Calculated properties

crystal & space group & theory & density [g/cm³] & energy above competing phases [meV/atom] & cohesive energy [eV/atom] & states at Fermi level [per eV per atom] \\
\hline
Mo6Ni3GaN2 & P21 & r2SCAN & 9.55 & 26 & 5.29 & 0.51 \\